K₃CuIn₄Se₈ [P2₁] was studied in r2SCAN+rVV10, where its formation energy from the elements equals -0.91 eV per atom.
BiGaO₃ [R3c] was studied in DFT-HSE06, where its static k value equals 32.3.
Within r2SCANh, ScTaO₄ [I4₁/a] is found to have a calculated Eg^dir of 4.06 eV, a crystal density of 6.80 g/cc and a ΔE vs. competing phases of 28 meV/atom.
Ti₅Ge₂N₈ [R3̄m] was studied in DFT-r2SCAN, where its bulk modulus B0 equals 126 GPa.
Within DFT-r2SCAN, the Ti₄Ag₉C₃ (0001) surface [P3̄m1] is found to have a surface formation energy of 0.91 J/m2.
Within DFT-r2SCAN, SnS₂ [Fd3̄m] is found to have a crystal density of 4.27 g/cc, a ΔE vs. competing phases of -79 meV/atom and an atomization energy per atom of 3.54 eV per atom. As measured, SnS2 (P-3m1) has a cohesive energy of 3.49 eV per atom (heats of formation). As measured, SnS2 (berndtite, P-3m1) has a density of 4.5 g/cm³ (synthetic).
AlTa₃N₆ [Ia3̄] was studied in DFT-r2SCAN, where its formation energy from the elements equals -1.26 eV per atom.
CdGaAlSiAs₄ [I4̄] was studied in r2SCANh, where its calculated energy gap equals 1.25 eV.
Within DFT-PBEsol, the AcMg₂In (110) surface [Fm3̄m] is found to have a work function φ of 3.41 eV.
Within DFT-r2SCAN, Sc₃ON [R3̄] is found to have a formation energy from the elements of -2.02 eV per atom.
Within r2SCAN+D4, Li₄Cu₂Te₃ [P3̄m1] is found to have a formation energy from the elements of -0.74 eV per atom.
Nb₆NiSn [Pm3̄] was studied in DFT-r2SCAN, where its formation energy from the elements equals -0.07 eV per atom.